{"formula": "high-temperature hexagonal barium aluminate", "case": "uniaxial strain ∥ [0001]: +1.2%", "xc": "MS2", "remark": "doubtful", "hole eff. mass (directional harmonic avg.) [m_e]": 2.113}